Simulation summary

Within r2SCAN, an interstitial B atom (B_i) in low quartz (SiO2) (net spin 0 μB at charge +1 and 1 μB at charge 0, in a metastable form at charge +1) (remark: one charge is never the lowest (negative U)) is found to have a generalized coordinate change ΔQ, charge states +1/0 of 4.42 amu^½ Å and a largest shift in atomic position between the relaxed +1 and 0 charge states of 0.52 angstrom.

A Ge–vacancy defect pair (GeY–VO) in bixbyite Y2O3 (charge 0, spin 1/2, on the Y site with 6 O at a mean 2.28 Å, about C1 symmetry, nucleus: Y with 5 O at 2.16 to 2.35 Å, 3.68 Å from the atom with the most spin) was studied in r2SCAN on HSE06 geometries (remark: this charge is never the stable one), where its site spin magnetisation (Voronoi-cell integration) equals 0.057 electrons.

Within binary-encounter-Bethe (BEB) theory on G0W0 levels//ωB97X-D3(BJ), gaseous AlMe2(iPr) (name: isopropyldimethylaluminium) (remark: not checked against measurements) is found to have an electron-impact ionisation rate coefficient for Maxwellian electrons at kT = 2 eV of 4.9e-16 m³/s, an electron-impact ionisation rate coefficient for Maxwellian electrons at kT = 3 eV of 4.1e-15 m³/s, an electron-impact ionisation rate coefficient for Maxwellian electrons at kT = 5 eV of 2.7e-14 m³/s and an electron-impact ionisation rate coefficient for Maxwellian electrons at kT = 10 eV of 1.4e-13 m³/s.

A C atom (in C5H3F6O2; bonded to H, O and 2 C) of reacted hexafluoroacetylacetone (enol) (turned into C5H3F6O2 (with H from the slab, on Si)) on Si(110), with one H on each top Si atom (coverage 0.80 per nm²) was studied in r2SCAN ΔSCF on r2SCAN+rVV10 geometries (remark: not checked against measurements; other products may be lower), where its C 1s binding energy shift relative to C bonded to O and 2 C in gas-phase Hhfac (heavy-atom neighbors at 1.23, 1.43 and 1.54 Å) equals -2.44 eV, its initial-state part of the C 1s shift (relative to C bonded to O and 2 C in gaseous Hhfac, 1.23, 1.43 and 1.54 Å from its heavy neighbours) equals -1.01 eV and its final-state (screening) part of the C 1s shift (relative to C bonded to O and 2 C in gaseous Hhfac, 1.23, 1.43 and 1.54 Å from its heavy neighbours) equals -1.43 eV.

H occupying an interstitial site under the N-terminated (10-11) surface of epsilon-TaN (1.2 H atoms/nm², most stable site 2.15 to 4.3 Å deep) was studied in BEEF-vdW on rescaled rev-vdW-DF2 geometries (remark: the same calculation in rev-vdW-DF2 missed its lab check on pure metals), where its dissolution energy of hydrogen (reference: 0.5 H2 gas, negative means exothermic) equals 0.72 eV and its energy relative to the adsorbed state H* equals 1.55 eV.

An O atom (bonded to 1 In and 3 Zn at 1.94 to 2.20 Å) in amorphous In-Zn oxide (In:Zn = 1:3) (defect-free, quenched sample 5) was studied in r2SCAN (remark: such values missed their lab check; a learned potential made the glass), where its ¹⁷O C_Q equals 2.45 MHz and its η (EFG) equals 0.69.

the reactant complex of the gas-phase ligand exchange Cu(acac)2 + Al(CH3)3 → Cu(acac)(CH3) + Al(acac)(CH3)2 (doublet; acac: acetylacetonate) was studied in ωB97X-D3(BJ), where its d(Al–O) for the bond formed by the reaction equals 1.96 angstrom and its Mayer bond order for the aluminum–oxygen bond established in the course of the reaction equals 0.39.

Within LAK on r2SCAN geometries, an O atom (bonded to 2 Ga and 1 Zn; to 2 Ga and 2 Zn without the defect; 2.71 Å from the defect) at interstitial H (charge -1; as a hydroxyl; nearest metals Ga at 2.5 Å, Ga at 2.5 Å, Ga at 2.7 Å, Ga at 2.9 Å and Zn at 2.9 Å) in In-Ga-Zn oxide (amorphous, 1:4:1 metal atomic ratio) (remark: such values missed their lab check; a learned potential made the glass; metals trap two of the electrons, and in HSE06 such forms are almost never as stable as charge +1; includes a lasting rearrangement of the glass) is found to have a ¹⁷O C_Q of 5.38 MHz.

the reaction Mo((CH3)3CN)2(N(CH3)2)2(g) + CH3CH(CH3)OH(g) → Mo(s) + 2 CH3C(CH3)NH(g) + CH3C(CH3)O(g) + 2 CH3NCH2(g) + 2 CH4(g) was studied in optB88-vdW//rev-vdW-DF2 (remark: this method missed its lab check, putting depositions too far uphill), where its ZPE-uncorrected reaction energy (electronic energies only) equals 2.83 eV, its Gibbs free energy change at 200 °C for gaseous reactants and products each at 1 bar equals -1.46 eV, its Gibbs free energy change at 300 °C for gaseous reactants and products each at 1 bar equals -2.26 eV and its Gibbs free energy change at 400 °C for gaseous reactants and products each at 1 bar equals -3.05 eV.

ferroelectric orthorhombic (Pca2_1) Hf0.5Zr0.5O2(111) sandwiched between short-circuited Pt(111) electrodes (8 cation planes thick, ordered alloy, fcc Pt strained to fit the film, abrupt single-domain model, polarization counted from cubic fluorite) was studied in LDA on r2SCAN+rVV10 geometries (remark: the same calculation in HSE06 missed its lab check; an electrode reconstructed), where its electron Schottky barrier height with polarization pointing away from the interface equals 2.06 eV, its electron barrier height for polarization directed toward the interface equals 2.04 eV, its hole injection barrier at the electrode from which the polarization points away equals 1.91 eV and its p-type SBH (polarization into the interface) equals 1.93 eV.

Within r2SCAN-D4/SMD//B3LYP-D4, the oxidation by H2O2(aq) combined with F⁻ of the silicon-germanium bond in the Si(GeH3)3-GeH3 cluster used to model SiGe (3 further explicit waters, etchant at 1 mol/L, its parts already together, multistep oxidation) (remark: this method missed its lab check) is found to have a relative Gibbs energy of the pre-reactive complex (25 °C, separated reactants as zero) of 23.6 kJ/mol, a ΔG(separated reactants → TS1) for Si-O formation with 2 H transfers at 25 °C of 78.9 kJ/mol, a relative Gibbs energy of the intermediate adduct (25 °C, separated reactants taken as zero) of 70.7 kJ/mol, a free energy of the second transition state (formation of the Ge-O bond, cleavage of the Si-Ge and O-O bonds and hydrogen transfer) with respect to the isolated reactants at 25 °C of 73.5 kJ/mol and a relative Gibbs energy of the post-reaction complex (25 °C, separated reactants as zero) of -373.1 kJ/mol.

amorphous InGaZnO4 with one O atom replaced by F (at an O site originally bonded to Ga at 1.83 Å, Zn at 1.93 Å, Zn at 1.96 Å) was studied in DD-PBE0 (remark: a learned potential made the glass; not checked against measurements; one site in one model; includes a lasting rearrangement of the glass), where its reaction energy ΔE for V_O (charge 0) + ½F2 → filled site (charge +1) with E_F at the conduction band minimum (negative if favourable) equals -4.44 eV and its reaction energy ΔE for V_O (charge +2) + ½F2 → filled site (charge +1) with E_F at the conduction band minimum (negative if favourable) equals -4.62 eV.

the reaction AlH3(N(CH3)3)* → AlH3* + N(CH3)3* on Al-terminated Al3Ta(110) precovered with 17.2 Al per nm² (1.4 nm² cell) was studied in harmonic transition-state theory on r2SCAN+rVV10//rev-vdW-DF2 (remark: the same calculation in rev-vdW-DF2 missed its lab check on clean surfaces' barriers; may be too fast, as any rise to the separated fragments isn't counted), where its log10 k_f(200 °C) in s⁻¹ equals 2.6, its log10 k_f(300 °C) in s⁻¹ equals 4.5, its log10 k_f(400 °C) in s⁻¹ equals 5.8 and its log₁₀ of the surface reaction probability per collision from the gas phase at 300 °C equals -4.6.

the gas-phase W(CH3)3Br2···Al(CH3)3 adduct formed prior to ligand exchange to W(CH3)4Br and Al(CH3)2Br (doublet) was studied in PBE0-D3(BJ)//ωB97X-D3(BJ) (remark: not checked against measurements; strong spin-orbit coupling is left out), where its relative enthalpy at 298 K (vs. separated reactants) equals -40.4 kJ/mol.

A Ga atom (bonded to 4 O; 3.42 Å from the defect) at interstitial H (charge -1; as a hydroxyl; nearest metals Zn at 2.4 Å, Zn at 2.4 Å, Zn at 2.6 Å, Zn at 2.7 Å and Zn at 3.2 Å) in amorphous Ga-Zn oxide (Ga:Zn = 1:1) was studied in HSE06 on r2SCAN geometries (remark: such values missed their lab check; a learned potential made the glass; metals trap two of the electrons; includes a lasting rearrangement of the glass), where its ⁷¹Ga quadrupole coupling constant (C_Q) equals 16.7 MHz.

the gas-phase ligand exchange Ni(dmap)2 + SiH(CH3)3 → NiH(dmap) + Si(CH3)3(OCH(CH2N(CH3)2)(CH3)) (dmap: 1-dimethylamino-2-propoxide) was studied in ωB97X-D3(BJ), where its Ni–O interatomic distance for the bond that reacts in the first reactant equals 1.84 angstrom, its MBO of the reacting Ni–O bond in reactant 1 equals 1.19, its first reactant's Hirshfeld charge on nickel equals 0.17 e, its r(Si-H) for the reacting bond of reactant 2 equals 1.49 angstrom, its Mayer bond order in reactant 2 of the Si–H bond involved in the reaction equals 0.94 and its Hirshfeld charge of the silicon atom in the second reactant equals 0.36 e.

NO* on hfac-precovered Ru(0001) (1.3 hfac/nm²) (1.59 nm² cell, hfac: hexafluoroacetylacetonate) was studied in r2SCAN+rVV10//rev-vdW-DF2 (remark: the same calculation in rev-vdW-DF2 missed its lab check on clean surfaces), where its E_ad (negative = bound) equals -2.94 eV.

Within transition-state theory on RPBE//r2SCAN+rVV10, the reaction WCl5 → WCl4* + Cl* (dissociative adsorption) on bare (-111) surface of monoclinic HfO2 (1.31 nm² cell) (remark: r2SCAN+rVV10 missed its lab check on barriers) is found to have a common logarithm of the rate constant in s⁻¹ for the adsorbed reactant to cross the barrier at 100 °C of 6.8, a common logarithm of the rate constant in s⁻¹ for the adsorbed reactant to cross the barrier at 200 °C of 8.1, a common logarithm of the rate constant in s⁻¹ for the adsorbed reactant to cross the barrier at 300 °C of 8.8 and a common logarithm of the rate constant in s⁻¹ for the adsorbed reactant to cross the barrier at 400 °C of 9.4.

Within LDA on PBEsol geometries, randomly placed Al vacancies in Sc2Al [P63/mmc] (5.9 per 100 lattice sites, or 18% of the Al sites) (remark: many defects may have changed form on relaxing) is found to have a Fermi-level DOS per atom of 1.3 states/(eV atom).

Within HSE06 on r2SCAN geometries, an O atom (bonded to 2 In and 1 Ga; to 3 In and 1 Ga without the defect; 2.56 Å from the defect) at an O vacancy (charge +2; the missing O was bonded to 3 In and 1 Ga; nearest metals Ga at 2.2 Å, In at 2.3 Å, In at 2.8 Å and Ga at 3.9 Å) in In-Ga-Zn oxide (amorphous, 10:1:1 metal atomic ratio) (remark: such values missed their lab check; a learned potential made the glass; includes a lasting rearrangement of the glass) is found to have a ¹⁷O C_Q of 5.30 MHz.

Within r2SCAN+rVV10, P42/nmc tetragonal HfO2:(Y,H), Y on 6.25% of cation sites, H on 3.12% of anion sites (stress-free, one quasi-random Hf30Y2O62H2 cell) is found to have an effective coordination number (ECN) of Y of 7.6, an average length of bonds to Y of 2.292 angstrom, an effective coordination number (ECN) of Hf of 6.7, an average length of bonds to Hf of 2.136 angstrom, an effective coordination number (ECN) of O of 3.4 and an average length of bonds to O of 2.145 angstrom.

C on N's site next to a vacancy of N in beta-Si3N4 [P63/m] (on the N site with 3 Si neighbours at a mean 1.74 Å and the N site with 3 Si neighbours at a mean 1.74 Å, net spin 1 μB at charge -1 and 0 μB at charge -2, in a metastable form at charge -1) was studied in DD-r2SCAN (remark: the pair isn't bound at some charges; such values missed their lab check), where its emission linewidth at 0 K for electron capture by the -1 charge state equals 0.56 eV and its spectral width of the emission at T = 0 K (h⁺ capture, initial q = -2) equals 0.57 eV.

The reaction AlMe2(OiPr) → AlMe(OiPr)* + Me* (dissociative adsorption) on pristine TiN(100) surface (1.16 nm² cell) was studied in r2SCAN+rVV10 (remark: its electronic state is in doubt), where its q_B(reacting Ti, TS) equals 1.94 e, its q_B(reacting Al, TS) equals 2.42 e and its q_B(reacting C, TS) equals -0.40 e.

Within HSE06 on r2SCAN geometries, an O atom (bonded to 3 Ga at 1.80 to 1.91 Å) in amorphous In-Ga-O with In:Ga = 1:5 (defect-free, quenched sample 5) (remark: such values missed their lab check; a learned potential made the glass) is found to have a ¹⁷O C_Q of 4.71 MHz.

Within DD-r2SCAN, an interstitial C atom (C_i) in monoclinic ZrO2 [P2_1/c, monoclinic] (net spin 0 μB at charge +2 and 1 μB at charge +1) (remark: one charge is never the lowest (negative U); from an extrapolated curve; such barriers missed their lab check, and real ones can be far lower) is found to have a classical electron trapping barrier from configuration-coordinate potential energy curves, defect charge +2 before capture of 0.15 eV.

Within r2SCAN, a Zn atom (with a share of the trapped electrons; neighbours O at 1.94, 2.00 and 2.03 Å; nearest metal Zn at 2.45 Å; 1.77 Å from the defect) at an O vacancy (charge 0; the missing O was bonded to 4 Zn; nearest metals Zn at 1.6 Å, Zn at 1.8 Å, Zn at 1.8 Å, Zn at 2.9 Å and Zn at 3.1 Å) in In-Ga-Zn oxide (amorphous, 1:3:6 metal atomic ratio) (remark: not checked against measurements; a learned potential made the glass; with the core hole its sign may differ) is found to have an initial-state Zn 1s core-level shift (CLS) from the mean Zn binding energy in the defect-free film of 0.49 eV and an initial-state ΔBE(Zn 1s) vs. the same atom without the defect of 0.72 eV.

Within r2SCAN+rVV10, a bilayer of GaSe-type GaInSe2 (Se-In-Ga-Se from the bottom) on GaSe-type GaInSe2 (Se-Ga-In-Se from the bottom) sliding from AbbA BaaB to AbbA CbbC stacking (sites lettered from the bottom, anions in capitals) (remark: not checked against measurements; rough, as the fitted sliding curve is poor) is found to have a sliding energy barrier per cell from AbbA BaaB stacking of 16.35 meV per unit cell, a sliding barrier per area (out of AbbA BaaB stacking) of 1.259 meV/Å² and a barrier to interlayer sliding starting from AbbA CbbC stacking of 12.32 meV per unit cell.

InMe3 adsorbed on GaN(10-10), with one OH on each top Ga and one H on each top N (coverage 1.01 per nm², intact) was studied in r2SCAN+rVV10 (remark: at best metastable, as a reacted form is lower in r2SCAN+rVV10), where its deformation energy of the substrate equals 0.19 eV, its distortion energy of the adsorbate, E_dist,ads equals 0.11 eV, its interaction energy of the deformed adsorbate and surface equals -1.38 eV and its nonlocal vdW term of the adsorption energy equals -0.38 eV.

perovskite SrZrO3 with 1 Zr replaced by Sc and 1 O by F in a supercell of 8 formula units (lowest arrangement found, stress-free, space group P1) was studied in PBEsol (remark: not checked against measurements), where its theoretical band gap equals 3.7 eV.

Within r2SCAN+rVV10, the reaction Nb-O + CH3OH → Nb-OCH3 + H-O of one molecule with one Nb-O bond in non-crystalline Nb2O5 (at one 3.39 Å bond picked for a low transition state, with the attacked Nb bonded to 5 O, and the leaving O to 2 Nb at angles of 113° and 134° to the bond) (remark: this method missed its lab check on reaction energies; a learned potential made the glass; other bonds change too; the search is unsure in glasses with a metal; the attacked bond doesn't fully break; counted from a lower form of the glass) is found to have a Gibbs free energy of reaction at 25 °C with each gas at 1 bar of -0.07 eV, a Gibbs free energy of reaction at 400 °C with each gas at 1 bar of 0.66 eV and a Gibbs free energy of reaction at 900 °C with each gas at 1 bar of 1.59 eV.

the reaction Co(CO)3(NO)(g) + 3/2 O2(g) → Co(s) + 3 CO2(g) + NO(g) was studied in optB88-vdW//rev-vdW-DF2 (remark: this method missed its lab check, putting depositions too far uphill), where its ZPE-uncorrected reaction energy (electronic energies only) equals -5.68 eV, its Gibbs free energy change at 200 °C for gaseous reactants and products each at 1 bar equals -6.34 eV, its Gibbs free energy change at 300 °C for gaseous reactants and products each at 1 bar equals -6.48 eV and its Gibbs free energy change at 400 °C for gaseous reactants and products each at 1 bar equals -6.62 eV.

An O atom (bonded to 1 H at 0.96 Å, 2 Zn at 2.10 to 2.14 Å and 1 In at 2.28 Å; bonded to the added H; 2.5 Å into the amorphous InGaZn4O7 from the interface) at an O vacancy with added 2 H (charge +4; 1.0 Å into the amorphous InGaZn4O7 from the interface) in a stack of amorphous HfO2 on an amorphous InGaZn4O7 substrate was studied in PBEsol ΔSCF on HSE06 geometries (remark: atoms' shifts narrowly missed their lab check; one small model of the interface; includes a wider rearrangement of the stack; the passivant doesn't stay bonded at the defect), where its O 1s core-level shift relative to the same atom in the defect-free structure equals 2.37 eV, its initial-state contribution to the O 1s core-level shift relative to the same atom without the defect equals 1.71 eV and its final-state relaxation contribution to the O 1s BE shift vs. the same atom with no defect equals 0.66 eV.